Computed values

compound; space group; system; theory; remark; result
cyclo[C(CH3)(NCH3)N(CH3)Si] adsorbed on Ni/Si-terminated NiSi(010) (axes b < a < c); -; -; optB88-vdW//rev-vdW-DF2; "the same calculation in rev-vdW-DF2 missed its lab check; a bond is so stretched that an adsorbate may be little more than its pieces; some starts fell apart, so it may be short-lived"; formation energy (against CH4(g), NH3(g), SiH4(g) and H2(g)) 2.86 eV
a-SiO2 at a surface coverage of 4.1 OH/nm²; -; "reaction O-H* + O-B(NMe2)2* → (O)2B(NMe2)* + HNMe2 (later ligand exchange; following O-H* + B(NMe2)3 → O-B(NMe2)2* + HNMe2; the grafted B is bonded to one O of the surface), simulation cell of area 1.45 nm²"; r²SCAN+rVV10; "not checked against measurements; one patch of a glass that a learned potential made"; "reaction energy (to the separated products) 0.27 eV; reaction energy (to the separated products, at the best site found) 0.18 eV; reaction energy (to the adsorbed products, before desorption) -0.30 eV; desorption energy of the gaseous product 0.57 eV"
monoclinic HfO2; P21/c; Sc on Hf's site next to Sn on Hf's site, charge 0, spin 1/2, about C1 symmetry; DD-PBE0 on HSE06 geometries; -; "net spin on all the Hf atoms -0.03 electrons; net spin on all the O atoms 1.04 electrons; net spin on all the Sc atoms -0.01 electrons; net spin on all the Sn atoms 0.00 electrons"
adsorbate-free Pt(111) surface; -; ordered monolayer of the phosphonic acid C11H25O4P (R-PO(OH)2 → RPO3H* + ½ H2, R = 11-hydroxyundecyl), 1-molecule cell, 3.75 molecules/nm²; optB88-vdW on rev-vdW-DF2 geometries; not checked against measurements; reaction energy per molecule (from the uncoated surface and the gas, negative if favourable) -2.26 eV
NbC; Fm-3m; Be incorporated on the Nb sublattice; optB86b-vdW on r²SCAN geometries; not checked against measurements; solution energy (against bulk Be and bulk Nb) 3.21 eV
OH-terminated amorphous InGaZnO4 (6.9 OH/nm²); -; "reaction O-SiHCl2* + H2O → O-SiHCl(OH)* + HCl (co-reactant's ligand exchange; following O-H* + SiHCl3 → O-SiHCl2* + HCl; the grafted Si is bonded to one O of the surface), surface supercell of 1.16 nm²"; transition-state theory on RPBE//r²SCAN+rVV10; "r2SCAN+rVV10 missed its lab check on barriers; a higher saddle may lie on the way; a lower path may exist; one patch of a glass that a learned potential made"; log10 of the rate constant of crossing the barrier in s⁻¹ (from the adsorbed state, 300 °C) -0.4
wurtzite GaN with Mg on 16.7% of the cation sites and Ti on 16.7% of the cation sites; -; (0001) film at 0% biaxial strain, one quasi-random Ga32Mg8Ti8N48 cell, uniform polarization reversal through the layered hexagonal structure; r2SCAN; "the same calculation in r2SCAN+rVV10 missed its lab check; real films switch at far lower fields"; "intrinsic coercive field from the path's steepest slope (forward) 28.8 MV/cm; intrinsic coercive field from the path's steepest slope (backward) 28.8 MV/cm"
water attack on the SiN_x model cluster Si(OH)3-NHSiH3 in the aqueous phase with rupture of the Si–N bond; -; competing associative path, not the lowest found, 4 extra explicit waters, pure water; r²SCAN-D4/SMD//B3LYP-D4; "this method missed its lab check; ωB97M-V's Si-N barriers are far below those from measured etch rates"; Gibbs energy barrier at 25 °C (largest rise from the reactants or any minimum reached first) 73.5 kJ/mol